{"compound": "Mg3S2Se", "space_group": "P-3m1, trigonal", "system": "biaxially strained by +2% in the (11-20) plane", "method": "LDA", "length of lattice vector a [Å]": 3.738, "unit-cell edge length c [Å]": 9.226, "ρ_calc [g/cm³]": 3.264, "mean nearest-neighbour (NN) spacing [Å]": 2.611, "shortest Se–neighbor distance in the first coordination shell [Å]": 2.675, "maximum first-shell Se–neighbour separation r_max [Å]": 2.704}
{"compound": "Bi2Sb2Se3Te3", "space_group": "Cm, monoclinic", "system": "external pressure of 1.5 GPa", "method": "PBE+D3(BJ)", "length of lattice vector a [Å]": 19.32, "lattice constant b [Å]": 4.169, "unit-cell edge length c [Å]": 7.223, "ρ_calc [g/cm³]": 7.372, "mean nearest-neighbour (NN) spacing [Å]": 2.906, "shortest Bi–neighbor distance in the first coordination shell [Å]": 2.854}